First-principles data

When hexagonal Sc3Ir3Ge2Si in P-62m, no. 189 is calculated with DFT-r2SCAN, the electric field gradient (EFG) Vzz at iridium nuclei is 10.2 ×10²¹ V/m² and the (Vxx − Vyy)/Vzz at the Ir site is 0.16.